{"compound": "Al7 As7 In1 Sb1", "space_group": "Cm", "system": "neutral As-site vacancy (V(As)) (site 3 of 7), 48-atom cell", "method": "GGA-PBEsol", "calculated widest gap near the Fermi level [eV]": 0.378, "calculated gap between filled and empty levels [eV]": 0.000}